First-principles data

RPBE-D3//r²SCAN+rVV10 run on C₂H₄ on a Si(100)-(2×1) slab whose dimer atoms each carry one H, coverage 0.85 per nm², reacted: C2H5 (with H from the surface, on Si) (remark: not checked against measurements; other products may be lower) finished: reactive adsorption energy from the gas (negative if exothermic) = -1.45 eV
rev-vdW-DF2//r²SCAN+rVV10 run on GeF4 adsorbed on α-cristobalite SiO2(101) with 4.9 single silanols per nm², coverage 0.61 per nm², reacted: split into GeOHF3 (with OH from the surface, unbound) and F (on Si), 1 Ge-F bond opened (remark: the same calculation in r2SCAN+rVV10 missed its lab check; other products may be lower) finished: reactive adsorption energy from the gas (negative if exothermic) = -0.82 eV
RPBE-D3//r²SCAN+rVV10 run on acetic acid adsorbed on aminated monoclinic HfO2(001), with 3.8 bridging NH2 and 3.8 bridging OH per nm², coverage 0.95 per nm², reacted: split into C2H3O2 (on Hf) and H (on N), 1 O-H bond opened (remark: not checked against measurements; the surface is metastable, as it has a lower form; other products may be lower) finished: reactive adsorption energy from the gas (negative if exothermic) = -1.46 eV